First-principles data

| Formula | Space group | System | Method | Remark | Complex binding energy (v_Hf²⁻ + v_O²⁺ ⇌ (v_Hf–v_O)⁰, energy cost of separating the pair) [eV] |
|---|---|---|---|---|---|
| polar orthorhombic hafnium(IV) oxide | Pca21 | hafnium–oxygen divacancy (VHf–VO) | DFT (r2SCAN) | the host may rearrange around v_Hf–v_O(0); v_Hf can rearrange into a lower defect | 2.17 |